DFT results

| compound | case | theory | remark | E_seg^FS, substitutional solute from bulk MoSi2 to the MoSi2 fracture surface (negative = bound) [eV] |
|---|---|---|---|---|
| tetragonal MoSi2(110)/β-Si3N4(0001) coincidence interface with P substituting for Si | 1 solute per 0.53 nm², 3:1 surface unit cell match, twist angle 29.9°, Si3N4 strain 3.1% and 2.8% | DFT (r2SCAN) | not checked against measurements; an idealized interface, with no sites tried inside the Si3N4; the fracture surfaces are metastable | -0.44 |